Calculations on In4SbAs3 [P-43m] with r2SCAN+rVV10 yield an atomic volume of 29.7 Å³ per atom.